Calculated properties

According to r2SCAN meta-GGA, orthorhombic Sr₂BiNbO₆ (space group Amm2, No. 38) has a volume of 23.0 Å³/atom.
At the DFT (PBEsol) level, Heusler MnNi₂Sb shows a largest spin moment on one atom of 3.478 μB.
At the PET-OMAD-S (machine-learned potential) level, tetragonal B₇N₆P (space group I-4m2, No. 119) (remark: without LO-TO splitting) shows a highest zone-center phonon of 1189 cm-1.
Experimentally, Cu2HgGeS4 (high-temperature orthorhombic, Pmn21) has a band gap of 1.6 eV. At the DFT (PBE) level, stannite Cu₂HgGeS₄ (space group I-42m, No. 121) (remark: doubtful: the gap is so narrow that the bands may be crossed or inverted) shows a calculated smallest direct gap of 0.105 eV.
At the DFT (PBE) level, a sheet of Ge2TeSe shows a hole mass (harmonic mean over directions) of 0.232 m_e.
At the r2SCAN+rVV10 level, rhombohedral GeBi₂Te₄ (space group R-3m, No. 166) (-3% biaxial strain in the (0001) plane) shows a lowest optical phonon at the zone centre (negative if imaginary) of 30.09 cm⁻¹.
According to DFT (PBE), trigonal ordered Si₀.₅Ge₀.₅ (space group P3m1, No. 156) (-0.8% biaxial strain in the (0001) plane) has a lowest optical phonon at the zone centre (negative if imaginary) of 55.52 cm⁻¹.
According to HSEsol, tetragonal SrAl₂TiO₆ (space group I-42m, No. 121) has a calculated smallest direct gap of 3.107 eV.